Simulation summary

Within r²SCAN, the point defect Bi$_{\mathrm{Y}}$ (next to 5 P and 1 Se) in Y$_4$P$_3$Se (I4/mmm, #139) (1 in 16) is found to have a substitution energy E$_{sub}$ of 4.70 eV.

The point defect Ti$_{\mathrm{Sc}}$ (site 1 of 2) in Sc$_3$SiS$_2$ (C2/m, #12) (1 in 15) was studied in OFR2 (remark: doubtful: it includes the strain energy of another functional's geometry), where its substitution energy E$_{sub}$ equals 1.32 eV.

Within r²SCAN, the point defect Si$_{\mathrm{Ti}}$ in tausonite (SrTiO$_3$) (1 in 8) is found to have a substitution energy E$_{sub}$ of 2.13 eV.

Within HSE06, the point defect Se$_{\mathrm{Te}}$ (next to 3 Hg and 1 Zn) in ordered Hg$_{0.5}$Zn$_{0.5}$Te (Pmn2$_1$, #31) (1 in 16) (remark: doubtful: it includes the strain energy of another functional's geometry) is found to have a substitution energy E$_{sub}$ of -0.17 eV.

Within PBEsol, Rb substituting for K in KNa2CrO4 (I-42m) (1 in 4) is found to have a substitution energy E$_{sub}$ of 0.05 eV.

The point defect Ni$_{\mathrm{Pd}}$ in PdAu$_7$ (Fm$\bar{3}$m, #225) (1 in 4) was studied in PBEsol, where its substitution energy E$_{sub}$ equals 0.77 eV.

Within r2SCAN+SOC, the point defect Pd$_{\mathrm{Zr}}$ in ZrS (P4/nmm, #129) (1 in 16) (remark: doubtful: it includes the strain energy of another functional's geometry) is found to have a substitution energy E$_{sub}$ of 1.25 eV.

Within r²SCAN, the point defect B$_{\mathrm{N}}$ (next to 3 Hf and 3 Sc) in Sc$_5$Hf$_3$N$_8$ (R$\bar{3}$m, #166) (1 in 16) is found to have a substitution energy E$_{sub}$ of 3.49 eV.

Within PBEsol, the point defect Mn$_{\mathrm{Pt}}$ in PtIn$_2$ (Fm$\bar{3}$m, #225) (1 in 8) is found to have a substitution energy E$_{sub}$ of 2.42 eV.

Nb substituting for Te (6-fold site) in Te4O9 (R-3) (1 in 8) was studied in PBEsol (remark: doubtful: it includes the strain energy of another functional's geometry), where its substitution energy E$_{sub}$ equals -5.61 eV.

Within r²SCAN, the point defect Pd$_{\mathrm{Au}}$ in Ba$_4$SrAu (P2$_1$/m, #11) (1 in 4) is found to have a substitution energy E$_{sub}$ of 0.40 eV.

Within PBEsol, As substituting for Co in MnCo2Sn (Fm-3m) (1 in 16) is found to have a substitution energy E$_{sub}$ of 2.22 eV.

The point defect Sb$_{\mathrm{P}}$ in Mg$_3$Pb$_3$P$_2$TeO$_{14}$ (P321, #150) (1 in 4) was studied in WC (remark: doubtful: it includes the strain energy of another functional's geometry), where its substitution energy E$_{sub}$ equals 5.14 eV.

Within SCAN+rVV10, the point defect Fe$_{\mathrm{Ge}}$ in A15 Nb$_3$Ge (1 in 8) (remark: doubtful: it includes the strain energy of another functional's geometry) is found to have a substitution energy E$_{sub}$ of 1.75 eV.

The point defect Br$_{\mathrm{Se}}$ in MgCd$_5$SeTe$_5$ (Pm, #6) (1 in 4) was studied in N12 (remark: doubtful: it includes the strain energy of another functional's geometry), where its substitution energy E$_{sub}$ equals 0.62 eV.

The point defect Ti$_{\mathrm{Au}}$ in A15 Ta$_3$Au (1 in 8) was studied in r²SCAN, where its substitution energy E$_{sub}$ equals -0.74 eV.